First-principles data

[HISS] RhCo₃Pt, (112̄0)-cut slab, roughly 8 angstroms thick: net magnetic moment μ = 1.55 Bohr magnetons per atom
[r2SCAN+rVV10] Sr₂MnS₂F₂ [P4̄m2]: largest on-site spin moment = 4.238 μB
[HSE06] TiV8Mo3 [P3m1], W substituting for Mo (next to 3 Mo, 1 Ti and 12 V), 1 in 9: substitution energy E_sub = -0.20 eV
[HSE06] Sc₆Al₂CN [I4/mmm], Zn_Al, 1/6 substitution: electronic DOS in a window of about ±0.4 eV centered on the Fermi energy = 0.244 states/eV per atom
[HSEsol] (112̄0) YTlSeTe surface [P6̄m2], film 10.5 angstroms in thickness: E_vac − E_VBM = 4.67 eV
[PBEsol] Hf4IrAs [P4/mcc]: calculated bandgap energy = 0.00 eV
[r2SCAN] BaPtGaSn2 [I4mm]: electronic DOS in a window of about ±0.4 eV centered on the Fermi energy = 0.345 states/eV per atom
[HSE06] YRu₂GeP [I4mm]: electronic DOS in a window of about ±0.4 eV centered on the Fermi energy = 0.277 states/eV per atom
[LDA] Pt₃Se₄Te₂ [R3], As_Te (site 2 of 2), 1/8 substitution: electronic DOS in a window of about ±0.4 eV centered on the Fermi energy = 0.318 states/eV per atom
[DD-r2SCANH] tetragonal SrTiO3 [I4/mcm], neutral H interstitial, 40-atom cell (remark: doubtful): total spin moment per cell = 0.000 μB, largest on-site spin moment = 0.056 μB
[r2SCAN+D3(BJ)] TaSn₃S₂Se₆ [P3m1], neutral Se_Sn (site 3 of 3), supercell size: 48 atoms: electronic DOS in a window of about ±0.4 eV centered on the Fermi energy = 0.202 states/eV per atom
[PBEsol] HgZn2SSe2 [Imm2], (010) surface, 6.1 Å film: calculated minimum direct energy gap = 1.197 eV
[PET-OMAD-S (machine-learned potential)] Zr4Ru7Si6 [Im-3m], Ta substituting for Zr, 1 in 8: substitution energy E_sub = 1.12 eV
[PBEsol+SOC] BaUSi₂O₈ [Cmcm], neutral Siᵢ, supercell size: 24 atoms (remark: doubtful: the moment doesn't fit the electron count, so bands are partly filled on this k-mesh): total spin moment per cell = 0.949 μB, largest on-site spin moment = 0.499 μB, max. abs. orbital moment on a single atom = 0.597 μB
[r2SCAN] Y₅Mo₂S₁₂ [C2/m]: average distance d_avg from Mo to the 6 nearest atoms = 2.421 Å
[r2SCAN] HfZr₅N₃ [Cmmm], neutral V_Hf, relative to the pure elements, supercell of 36 atoms: formation enthalpy = 4.13 eV
[r2SCAN] ZnV2O4 [I41/amd], Pb substituting for Zn, 1 in 4 (remark: not the ground state): lattice parameter along the a axis = 6.010 Å, unit cell dimension c = 8.553 Å, average distance from the dopant site to its 4 nearest neighbors = 2.259 Å, volume change per atom = 5.142 %
[DD-r2SCANH] BaLa₂O₄ [Fd3̄m]: calculated largest Eg near the Fermi energy = 5.954 eV, calculated electronic gap between occupied and empty levels = 5.954 eV
[r2SCAN] In₂Ga₂AsSb₃ [Amm2], Sn_Ga (next to 4 Sb), 25% Sn substitution: lattice parameter along the a axis = 4.490 Å, lattice parameter b = 8.924 Å, unit cell dimension c = 12.61 Å, average distance from the dopant site to its 4 nearest neighbors = 2.827 Å, volume change per atom = 4.127 %
[vdW-DF2] (010) CrRu₂ surface [Pnma], film 6.0 angstroms in thickness (remark: doubtful): net magnetic moment μ = 0.29 Bohr magnetons per atom
[r2SCAN] Hf₃Ru₂Pd, (101)-cut slab, t_film ≈ 12 Å, surface ∥ parent {310}_cubic, outermost Ru → Co: electronic DOS in a window of about ±0.2 eV centered on the Fermi energy = 0.603 states/eV per atom, near-EF spin polarization = 17.94 %, largest on-site spin moment = 1.387 μB
[SOGGA11] Zr₃In [P6₃/mmc], Cd_In (site 2 of 2), 1/8 substitution: electronic DOS in a window of about ±0.4 eV centered on the Fermi energy = 0.993 states/eV per atom
[MS0] (112̄0) WCo surface [R3̄m], film 8.0 angstroms in thickness: electron work function = 4.18 eV
[vdW-DF2] Pt5Ni, (010) film, about 12 Å thick, with Cu for the outermost Pt: electron work function = 4.80 eV